| Compound | Symmetry | Method | Absorption threshold for vertical transitions at α = 1 μm⁻¹ [eV] | Calculated onset energy in excess of the band gap Eg [eV] | Absorption threshold for vertical transitions at α = 10 μm⁻¹ [eV] | Direct optical absorption coefficient α at λ = 589 nm [per μm] | Ideal PCE at 0.5 μm absorber thickness (direct transitions only) [%] |
|---|---|---|---|---|---|---|---|
| Cs3Zr2P5S18 | Cc | r2SCAN+rVV10 shifted to the HSE06 gap | 3.00 | 0.09 | 3.54 | 0.00 | 4.7 |
| Cs2(SH)I | P21/m | r2SCAN+rVV10 shifted to the HSE06 gap | 4.94 | 0.40 | 5.55 | 0.00 | 0.0 |